Computed values

## gaseous SF5, name: sulfur pentafluoride
r2SCAN-D4//ωB97X-D3(BJ) results
remark: this method's mean absolute error is over its lab check's limit
adiabatic electron affinity: 3.87 eV

## gaseous 4-MeOC6H4NH2, name: 4-methoxyaniline
r2SCAN-D4//ωB97X-D3(BJ) results
remark: not checked against measurements; the ion is at best metastable
adiabatic electron affinity (anion is a weakly bound complex of fragments): -0.37 eV
VDE of the anion (dissociated into weakly bound fragments): 2.31 eV

## gaseous IrCp(CO)(PH3), name: carbonyl(cyclopentadienyl)(phosphine)iridium
B2GP-PLYP-D3(BJ)//ωB97X-D3(BJ) results
remark: not checked against measurements; the ion is at best metastable; a dipole-bound anion wouldn't show in this basis
adiabatic electron affinity: -0.03 eV

## gaseous Ru(CO)4(PMe3), name: tetracarbonyl(trimethylphosphine)ruthenium
ωB97M-V//ωB97X-D3(BJ) results
remark: not checked against measurements; the ion is at best metastable; a dipole-bound anion wouldn't show in this basis
adiabatic electron affinity: -0.08 eV

## gaseous Cu(acac)(NCMe), name: (acetonitrile)(acetylacetonato)copper
r2SCAN-D4//ωB97X-D3(BJ) results
remark: not checked against measurements; the ion is at best metastable; a dipole-bound anion wouldn't show in this basis
adiabatic electron affinity: 0.06 eV

## gaseous BMe(AsH3), name: (arsine)(methyl)boron
B2GP-PLYP-D3(BJ)//ωB97X-D3(BJ) results
remark: not checked against measurements; a ground state's spin is unsure; spin-contaminated; the ion is at best metastable
adiabatic electron affinity: 0.10 eV

## gaseous Si(OMe)(OiPr), name: isopropoxo(methoxo)silicon
ωB97M-V//ωB97X-D3(BJ) results
remark: not checked against measurements; the ion is at best metastable
adiabatic electron affinity: -0.31 eV

## gaseous SnCl(NH3), name: amminechlorotin
ωB97M-V//ωB97X-D3(BJ) results
remark: not checked against measurements
adiabatic electron affinity (anion is a weakly bound complex of fragments): 0.88 eV